DFT results

According to HSE06+D3(BJ), AgH<sub>4</sub>C<sub>2</sub>N<sub>3</sub>O<sub>2</sub> in P2<sub>1</sub>/c, No. 14 (remark: doubtful) has a harmonic mean of the directional hole effective masses of 4.036 m₀.
According to MS-B86bl, Hf1 O6 Sn1 Zr1 in I4mm, no. 107 has a harmonic mean of the directional hole effective masses of 0.882 m₀.
According to r2SCAN, SnBa<sub>4</sub>Ge<sub>3</sub>O<sub>12</sub> in P1, No. 1 (-1% biaxial strain in the (001) plane) (remark: doubtful) has a harmonic mean of the directional hole effective masses of 3.015 m₀.
According to LDA, Cu<sub>2</sub>BaGeS<sub>4</sub> in I222, No. 23 (remark: doubtful: the gap is so narrow that the bands may be inverted) has a harmonic mean of the directional hole effective masses of 0.426 m₀.
According to PBEsol, AcCd2BiO6 in R3 (-3.6% biaxial strain in the (0001) plane) (remark: doubtful) has a harmonic mean of the directional hole effective masses of 2.958 m₀.
At the PBEsol+D3 level, C<sub>6</sub>H<sub>6</sub>BIO<sub>2</sub> in P-1, No. 2 (remark: doubtful) shows a harmonic mean of the directional hole effective masses of 4.591 m₀.
At the BEEF-vdW level, Mg2GaSbN4 in Pmn21 (remark: doubtful) shows a harmonic mean of the directional hole effective masses of 0.598 m₀.
At the LDA level, IrLi<sub>2</sub>CuH<sub>6</sub> in P-3m1, No. 164 shows a harmonic mean of the directional hole effective masses of 0.612 m₀, an arithmetic mean of the Voigt and Reuss shear moduli of 17.17 GPa, a VRH-averaged elastic modulus E of 45.59 GPa, an elastic stiffness constant C<sub>11</sub> of 77.11 GPa and an elastic stiffness constant C<sub>12</sub> of 14.77 GPa.
At the LAK level, SrB2PbO6 in R-3 shows a harmonic mean of the directional hole effective masses of 2.416 m₀.
At the r2SCAN level, HfK<sub>2</sub>ClBr<sub>5</sub> in I4mm, No. 107 (remark: doubtful) shows a harmonic mean of the directional hole effective masses of 1.104 m₀.
According to PBEsol, BAlN2 in Pca21 has a harmonic mean of the directional hole effective masses of 0.658 m₀.
At the TASK level, NaBrF<sub>6</sub> in R-3m, No. 166 shows a harmonic mean of the directional hole effective masses of 1.821 m₀.